{"formula": "hydroxylated monoclinic ZrO2(-111), with 4.5 bridging OH per nm²", "case": "surface Zr atom (bonded to 6 O and H; 1.3 Å below the adsorbate-free surface's top heavy atom) beside intact adsorbed SiH2I2, coverage 0.75 per nm²", "xc": "r2SCAN ΔSCF on r2SCAN+rVV10 geometries", "remark": "its lab check passed, but had no case like this; its calibration, in a metal, may not carry over; at best metastable, as a reacted form is lower; a bond of the surface opens; less sure for a transition metal in a compound", "EB(Zr 3d5/2) (adsorbate-free surface E_vac = 0, calibrated to one experimental line) [eV]": 186.27}